Within G0W0 with the Bethe-Salpeter equation (from r2SCAN), monoclinic potassium magnesium cadmium bromide K$_{2}$MgCdBr$_{6}$ (P2$_{1}$/m) is found to have a lowest zero-momentum exciton energy E$_{X}$ (G0W0/BSE) of 4.94 eV and a calculated excitonic binding energy entering the optical bandgap of 0.73 eV.

Within G0W0 with the Bethe-Salpeter equation (from r2SCAN), orthorhombic strontium calcium titanium oxide SrCaTiO$_{4}$ (Ama2) is found to have a lowest zero-momentum exciton energy E$_{X}$ (G0W0/BSE) of 5.55 eV and a calculated excitonic binding energy entering the optical bandgap of 1.11 eV.

orthorhombic Y(BH$_{4}$)Br$_{2}$ (Imm2) was studied in G0W0 with the Bethe-Salpeter equation (from r2SCAN), where its lowest zero-momentum exciton energy E$_{X}$ (G0W0/BSE) equals 5.11 eV and its calculated excitonic binding energy entering the optical bandgap equals 1.09 eV.

Within G0W0 with the Bethe-Salpeter equation (from r2SCAN), triclinic Li$_{2}$C$_{2}$O$_{4}$ (lithium oxalate) (P$\bar{1}$) is found to have a lowest zero-momentum exciton energy E$_{X}$ (G0W0/BSE) of 4.39 eV and a calculated excitonic binding energy entering the optical bandgap of 3.21 eV.

LaI3 (Cmcm) was studied in G0W0 with the Bethe-Salpeter equation (from r2SCAN), where its lowest zero-momentum exciton energy E$_{X}$ (G0W0/BSE) equals 3.57 eV and its calculated excitonic binding energy entering the optical bandgap equals 0.38 eV.